Simulation summary

Within RPBE on r2SCAN+rVV10 geometries, isolated Au atom on defective free-standing ML 1T-ZrS$_2$ (one V_S, upper S sublayer) (remark: not checked against measurements) is found to have an energy barrier for penetration through the sheet from above, measured from the landing site of 2.91 eV and an E$_a$ for penetration of the sheet from below, from the landing site of 0.60 eV.

one Cs atom on free-standing monolayer 1H-TaS2 with one S vacancy in the upper face was studied in RPBE on rev-vdW-DF2 geometries (remark: not checked against measurements), where its energy barrier for penetration through the sheet from above, measured from the landing site equals 8.69 eV and its E$_a$ for penetration of the sheet from below, from the landing site equals 8.68 eV.

Within RPBE on r2SCAN+rVV10 geometries, single W atom on freestanding 1H-phase MoS$_2$ monolayer with two S vacancies on opposite faces at nearest sites (remark: not checked against measurements; leaving the opening costs more) is found to have a through-sheet diffusion barrier from where the atom lands of 3.02 eV.

one Bi atom on free-standing monolayer 1T-PtSe2 with one Pt vacancy was studied in HSE06+rVV10 on r2SCAN+rVV10 geometries (remark: not checked against measurements), where its energy barrier for penetration through the sheet from above, measured from the landing site equals 1.65 eV and its E$_a$ for penetration of the sheet from below, from the landing site equals 3.28 eV.

single Ga atom on freestanding 1H-phase TaS$_2$ monolayer with two S vacancies on opposite faces at nearest sites was studied in RPBE on rev-vdW-DF2 geometries (remark: not checked against measurements), where its through-sheet diffusion barrier from where the atom lands equals 1.55 eV.

single Ca atom on S-deficient freestanding monolayer 1H-TaS$_2$, one S atom removed from the top surface was studied in r2SCAN+rVV10 on rev-vdW-DF2 geometries (remark: not checked against measurements; noisy, as this method makes the sheet falsely magnetic), where its energy barrier for penetration through the sheet from above, measured from the landing site equals 4.48 eV and its E$_a$ for penetration of the sheet from below, from the landing site equals 4.49 eV.

Within HSE06+rVV10 on r2SCAN+rVV10 geometries, single Pb adatom on a free-standing h-BN monolayer containing a divacancy (remark: not checked against measurements; leaving the opening costs more) is found to have a through-sheet diffusion barrier from where the atom lands of 2.27 eV.

an isolated Pd adatom on free-standing 1H-phase monolayer MoS$_2$ with one S vacancy in the top surface, strained biaxially by +4% (tensile) was studied in RPBE on r2SCAN+rVV10 geometries (remark: not checked against measurements; from below, a trap on the path costs more to leave), where its energy barrier for penetration through the sheet from above, measured from the landing site equals 4.08 eV and its E$_a$ for penetration of the sheet from below, from the landing site equals 2.30 eV.

isolated Bi atom on defective free-standing ML 1T-SnS$_2$ (one V_S, upper S sublayer) was studied in rev-vdW-DF2 on r2SCAN+rVV10 geometries (remark: not checked against measurements; may not be converged; from below, a trap on the path costs more to leave), where its energy barrier for penetration through the sheet from above, measured from the landing site equals 1.93 eV and its E$_a$ for penetration of the sheet from below, from the landing site equals 2.02 eV.

one Zr atom on free-standing pristine monolayer 1H-MoSe2 was studied in r2SCAN+rVV10 (remark: not checked against measurements; a trap on the path costs more to leave; assumes that the spin changes freely), where its through-sheet diffusion barrier from where the atom lands equals 0.41 eV.

Within RPBE on r2SCAN+rVV10 geometries, Cr (single atom) / free-standing pristine 1L GaSe (remark: not checked against measurements; a trap on the path costs more to leave) is found to have a through-sheet diffusion barrier from where the atom lands of 0.65 eV.

single Cr atom on free-standing ML 1T-TiS$_2$ with a top-bottom S vacancy pair at the shortest possible separation was studied in rev-vdW-DF2 on r2SCAN+rVV10 geometries (remark: not checked against measurements; the empty opening is metastable; assumes that the spin changes freely), where its through-sheet diffusion barrier from where the atom lands equals 1.14 eV.

Within r2SCAN+rVV10, single Ru atom on free-standing monolayer 1H-MoSe$_2$ with a V_MoSe3 vacancy complex (one Mo and three neighbouring Se, cut from the upper face) (remark: not checked against measurements; assumes that the spin changes freely; leaving the opening costs more) is found to have an energy barrier for penetration through the sheet from above, measured from the landing site of 0.85 eV, an E$_a$ for penetration of the sheet from below, from the landing site of 0.97 eV and a penetration barrier through the sheet from the most stable site of 1.03 eV.

Within r2SCAN+rVV10, one Na atom on free-standing monolayer 1H-MoS2 with one S vacancy in the upper face (remark: not checked against measurements) is found to have an energy barrier for penetration through the sheet from above, measured from the landing site of 7.70 eV and an E$_a$ for penetration of the sheet from below, from the landing site of 7.42 eV.

one Li atom on free-standing graphene with a single C vacancy whose 3 rim atoms are replaced by N was studied in rev-vdW-DF2 on r2SCAN+rVV10 geometries (remark: not checked against measurements; leaving the opening costs more), where its through-sheet diffusion barrier from where the atom lands equals 1.16 eV.

one Bi atom on free-standing monolayer 1H-MoTe2 with one Mo vacancy was studied in rev-vdW-DF2 on r2SCAN+rVV10 geometries (remark: not checked against measurements; a trap on the path costs more to leave; leaving the opening costs more), where its through-sheet diffusion barrier from where the atom lands equals 1.22 eV.

Within r2SCAN+rVV10, Mn (single atom) / free-standing pristine 1L GaSe (remark: not checked against measurements; a trap on the path costs more to leave) is found to have a through-sheet diffusion barrier from where the atom lands of 0.67 eV.

an V adatom on suspended graphene containing a divacancy (DV) was studied in RPBE on r2SCAN+rVV10 geometries (remark: not checked against measurements; leaving the opening costs more), where its through-sheet diffusion barrier from where the atom lands equals 1.04 eV.

Ti (single atom) / free-standing pristine 1L GaS was studied in HSE06+rVV10 on r2SCAN+rVV10 geometries (remark: not checked against measurements; a trap on the path costs more to leave; the highest hop lies on one face, not in the crossing), where its through-sheet diffusion barrier from where the atom lands equals 0.02 eV.

Within HSE06+rVV10 on r2SCAN+rVV10 geometries, one Fe atom on free-standing pristine monolayer 1H-WS2 (remark: not checked against measurements) is found to have a through-sheet diffusion barrier from where the atom lands of 2.62 eV.

one Al atom on free-standing monolayer h-BN with a single B vacancy whose 3 rim atoms are replaced by O was studied in RPBE on r2SCAN+rVV10 geometries (remark: not checked against measurements), where its through-sheet diffusion barrier from where the atom lands equals 1.34 eV.

Within r2SCAN+rVV10, one Co atom on free-standing monolayer 1H-WSe2 with O in place of one Se of the upper face (remark: not checked against measurements; assumes that the spin changes freely) is found to have an energy barrier for penetration through the sheet from above, measured from the landing site of 1.57 eV, an E$_a$ for penetration of the sheet from below, from the landing site of 1.58 eV and a penetration barrier through the sheet from the most stable site of 1.68 eV.

single Zr atom on S-deficient freestanding monolayer 1H-MoS$_2$, one S atom removed from the top surface was studied in RPBE on r2SCAN+rVV10 geometries (remark: not checked against measurements), where its energy barrier for penetration through the sheet from above, measured from the landing site equals 5.02 eV and its E$_a$ for penetration of the sheet from below, from the landing site equals 1.94 eV.

Within rev-vdW-DF2 on r2SCAN+rVV10 geometries, Rh adatom on a free-standing 1H-MoS$_2$ monolayer with a nearest-neighbour S divacancy in the top layer (remark: not checked against measurements) is found to have an energy barrier for penetration through the sheet from above, measured from the landing site of 3.17 eV and an E$_a$ for penetration of the sheet from below, from the landing site of 1.56 eV.

Within r2SCAN+rVV10, one Ti atom on free-standing monolayer 1H-WSe2 with one W vacancy (remark: not checked against measurements; the atom falls into the opening, which then holds it; leaving the opening costs more) is found to have an energy barrier for penetration through the sheet from above, measured from the landing site of 0.00 eV and an E$_a$ for penetration of the sheet from below, from the landing site of 0.00 eV.

one Ca atom on free-standing pristine monolayer 1H-WS2 was studied in rev-vdW-DF2 on r2SCAN+rVV10 geometries (remark: not checked against measurements; assumes that the spin changes freely), where its through-sheet diffusion barrier from where the atom lands equals 7.22 eV.

one Y atom on free-standing monolayer 1H-MoS2 with three empty S columns about one ring was studied in r2SCAN+rVV10 (remark: not checked against measurements; leaving the opening costs more), where its through-sheet diffusion barrier from where the atom lands equals 3.23 eV.

Within rev-vdW-DF2 on r2SCAN+rVV10 geometries, one Hf atom on a free-standing pristine ZrS$_2$ monolayer with the octahedral 1T structure (remark: not checked against measurements) is found to have a through-sheet diffusion barrier from where the atom lands of 2.01 eV.

Within rev-vdW-DF2 on r2SCAN+rVV10 geometries, single Zr adatom on a free-standing h-BN monolayer containing a divacancy (remark: not checked against measurements; an electronic state is unsure; leaving the opening costs more) is found to have a through-sheet diffusion barrier from where the atom lands of 1.48 eV.

single Cd atom on freestanding monolayer h-BN with one N vacancy was studied in r2SCAN+rVV10 (remark: not checked against measurements), where its energy barrier for penetration through the sheet from above, measured from the landing site equals 4.67 eV and its E$_a$ for penetration of the sheet from below, from the landing site equals 4.67 eV.

Within RPBE on r2SCAN+rVV10 geometries, Sn (single atom) / free-standing pristine 1L 1H-MoS$_2$ (remark: not checked against measurements; assumes that the spin changes freely) is found to have a through-sheet diffusion barrier from where the atom lands of 6.56 eV.

Within RPBE-D3(0) on r2SCAN+rVV10 geometries, one Si atom on free-standing graphene with a divacancy (remark: r2SCAN+rVV10 missed the one such barrier measured; a trap on the path costs more to leave; only between two bound sites, not for getting free; partly strain, at r2SCAN+rVV10's lattice constant) is found to have a permeation barrier across the sheet relative to the landing site of 0.49 eV.